First-principles data

Compound & Space group & Functional & Result \\
\hline
orthorhombic Tc$_3$GaAl$_2$Si$_3$ & Pmmn, no. 59 & HSEsol & calculated smallest direct band-gap energy E$_g$,dir 1.49 eV; calculated band-gap energy (incl. SOC) 1.30 eV; volumetric mass density 7.08 g/cm^3; energy above the convex hull of competing phases -5 meV atom⁻¹ \\
cubic RePb$_2$NaO$_6$ & No. 205 & r2SCAN & calculated smallest direct band-gap energy E$_g$,dir 1.82 eV \\